Calculated properties

Br₁₂Cs₄PbSn₃ (No. 87)
functional: DFT-HSE06
alloy formation enthalpy from the P4/mbm parent compounds CsPbBr₃ and CsSnBr₃: 1.773 meV per atom